First-principles data

Task: estimate the r²SCAN result for Sr2PtCu (space group R3m).
Answer: minimum optical phonon frequency ω_min at the Γ point (imaginary modes negative) 77.69 cm⁻¹

Q: What does HSE give for Sr3Ca2Bi2O2 (strontium calcium bismuth oxide) (space group P-4m2)?
A: The calculated bandgap is 1.20 eV.